Calculated properties

Task: estimate the RPA@r²SCAN result for hexagonal GaB5N6 (P-62m, hexagonal) (remark: doubtful: the cell and its end members may not have kept one structure).
Answer: energy of mixing ΔE_mix (reference states: BN and GaN, both in space group P-6m2) 157.1 meV atom⁻¹